* Ag3Pd3Cd2 (space group Fmmm): DFT-r2SCAN formation energy -0.25 eV atom⁻¹
* ordered Zr0.5Ti0.5Te2 (space group P2/m), substitutional Ca impurity at the Ti site, 1/4 substitution: DFT-r2SCAN density of electronic states g(E) within roughly 0.4 eV on either side of the Fermi level 0.289 states/eV per atom
* manganese (space group Cmcm), neutral Mn vacancy (11-fold site), 24 atoms per supercell: DFT (LDA) density of electronic states g(E) within roughly 0.4 eV on either side of the Fermi level 1.415 states/eV per atom, total magnetic moment per cell 0.002 Bohr magnetons, max. atomic spin moment ms 0.004 Bohr magnetons
* Ti5Ir6Zn (space group Immm), (001) surface, 18.5 Å slab: DFT-PBEsol density of electronic states g(E) within roughly 0.2 eV on either side of the Fermi level 0.792 states/eV per atom